First-principles data

At the HSE06 level, CdZn3O2SeS (space group P1) shows a calculated energy band gap of 1.81 eV.
According to HSE06, Au3Li (space group P4/mmm) has a calculated energy band gap of 0.00 eV.
At the GLLB-SC level, Al2GaInN4 (space group C2/m) (at 8 gigapascals) shows a calculated energy band gap of 4.24 eV.
At the r2SCAN level, AlIn4PAs4 (space group Imm2) (+2% strain applied along the [100] axis) shows a calculated energy band gap of 0.58 eV.